Simulation summary

r2SCAN+rVV10 run on SrGeSe₂ (Pmc2₁), absolute temperature 600 K finished: phonon thermal conductivity along the a axis = 1.6 W/(m K), κ_lat (b axis) = 1.2 W/(m K), LTC along the c-axis = 0.83 W/(m K)
r2SCAN run on ZnInGaO4 (R3m), at 600 K finished: lattice heat conductivity = 9.8 W/(m K), lattice thermal conductivity without isotope scattering = 9.9 W/(m K), κ_lat (grain size 100 nm) = 5.9 W/(m K), lattice component of thermal diffusivity = 3.0 mm²/s, isochoric heat capacity Cv = 3.32 MJ/(m³ K), heat-capacity-weighted anharmonic phonon linewidth as a percentage of frequency = 3.2
r2SCAN+U run on MgNiP2O7 (P-1), at 300 K finished: phonon thermal conductivity along the a axis = 5.1 W/(m K), κ_lat (b axis) = 6.0 W/(m K), LTC along the c-axis = 6.1 W/(m K)
r2SCAN run on SrCa₂CuF₈ (P1̄), absolute temperature 300 K finished: lattice heat conductivity = 1.8 W/(m K), lattice thermal conductivity without isotope scattering = 1.8 W/(m K), κ_lat (grain size 100 nm) = 1.6 W/(m K), lattice component of thermal diffusivity = 0.68 mm²/s, isochoric heat capacity Cv = 2.62 MJ/(m³ K), heat-capacity-weighted anharmonic phonon linewidth as a percentage of frequency = 6.3